Q: What does hybrid DFT (HSE06) give for a (10-10) film of Y3RhGa3Sn2 (about 12 Å thick (on the ordered crystal's own axes), with Pb for the outermost Sn)?
A: The WF is 3.44 eV.